| crystal | symmetry | system | functional | remark | result |
|---|---|---|---|---|---|
| ordered Zr0.5Ti0.5Ir3 | Fm-3m | under uniaxial strain of +0.8% in the [001] direction | DFT (PBEsol) | - | electronic DOS in a window of about ±0.2 eV centered on the Fermi energy 0.723 states/eV per atom; E_strain 0.761 meV/atom; uniaxial stress (tension positive) 2.234 GPa |
| InB3N3P | Amm2 | - | DFT (r2SCAN) | - | electronic DOS in a window of about ±0.2 eV centered on the Fermi energy 0.320 states/eV per atom |
| ordered SrHf0.5Zr0.5Sb2 | P2/m | - | DFT (PBEsol) | - | electronic DOS in a window of about ±0.2 eV centered on the Fermi energy 0.219 states/eV per atom |
| BaSn | P63/mmc | fixed BaBi cell | DFT (r2SCAN) | doubtful | electronic DOS in a window of about ±0.2 eV centered on the Fermi energy 1.517 states/eV per atom |